DFT results

At the DFT-r2SCAN level, InAl2N3 (Cc) shows a refractive indices for light polarised (at θ = 33° from z and φ = 180° from x) of 2.252 and a refractive indices for light polarised (at θ = 57° from z and φ = 0° from x) of 2.279.
At the DFT-r2SCAN level, MgGa2GeN4 (I-42m) shows a refractive indices for light polarised (across c) of 2.256.
According to DFT-r2SCAN, LiSiBO4 (I-4) has a refractive indices for light polarised (across c) of 1.614 and a refractive indices for light polarised (along c) of 1.625.